DFT results

glassy Ga17Ge23Se60 (at.%) by r2SCAN+rVV10 (remark: a learned potential made the glass) → ion-clamped dielectric constant 7.39, static dielectric constant κ 12.9
glassy (SiO2)0.667(La2O3)0.267(B2O3)0.067 by r2SCAN+rVV10 (remark: a learned potential made the glass) → ion-clamped dielectric constant 3.11, static dielectric constant κ 13.3
glassy (SiO2)0.94(GeO2)0.06 by r2SCAN+rVV10 (remark: a learned potential made the glass; the cells have voids) → ion-clamped dielectric constant 2.15, static dielectric constant κ 3.87
glassy (Al2O3)0.383(BaO)0.355(SiO2)0.227(B2O3)0.035 by r2SCAN+rVV10 (remark: a learned potential made the glass) → ion-clamped dielectric constant 2.68, static dielectric constant κ 9.11
amorphous Si64Ca36 oxynitride with 29% N by r2SCAN+rVV10 (remark: a learned potential made the glass) → ion-clamped dielectric constant 2.99, static dielectric constant κ 8.96
glassy (B2O3)0.444(SiO2)0.387(Y2O3)0.169 by r2SCAN+rVV10 (remark: a learned potential made the glass) → ion-clamped dielectric constant 2.65, static dielectric constant κ 6.80
glassy (La2O3)0.681(SiO2)0.319 by r2SCAN+rVV10 (remark: a learned potential made the glass) → ion-clamped dielectric constant 3.97, static dielectric constant κ 24.0
a-Zr0.91La0.09O1.96 by r2SCAN+rVV10 (remark: a learned potential made the glass) → ion-clamped dielectric constant 4.74, static dielectric constant κ 24.9
glassy (ZrO2)0.77(GeO2)0.05(TeO2)0.18 by r2SCAN+rVV10 (remark: a learned potential made the glass) → ion-clamped dielectric constant 4.50, static dielectric constant κ 21.7
glassy (La2O3)0.667(TiO2)0.333 by r2SCAN+rVV10 (remark: a learned potential made the glass) → ion-clamped dielectric constant 4.35, static dielectric constant κ 25.3
glassy (ZrO2)0.969(Al2O3)0.031 by r2SCAN+rVV10 (remark: a learned potential made the glass) → ion-clamped dielectric constant 4.65, static dielectric constant κ 23.8
amorphous Sn57In35Zn8 oxide by r2SCAN+rVV10 (remark: a learned potential made the glass) → ion-clamped dielectric constant 4.36, static dielectric constant κ 17.1